Compound; Symmetry; Case; Method; Remark; Result
ordered In₀.₅Ga₀.₅Te; I222; -; DFT-PBE; doubtful: the cell and its end members may not have kept one structure; energy of mixing ΔE_mix (reference states: InTe and GaTe, both in space group I4/mcm) 7.114 meV per atom
hexagonal pentatantalum trisilicide; P6₃/mcm; neutral vacant Si site, 32-atom cell, Ta-rich; DFT-r2SCAN; -; E_form 2.13 eV
CIn₂O; P-6m2; (11-20) surface, 5.8 Å film; DFT-PBEsol; -; surface formation energy 0.92 J/m²
BInP2; P-4m2; Zn substituting for In, 1 in 8; PBE+D3(BJ); -; theoretical electronic gap between occupied and empty levels 0.000 eV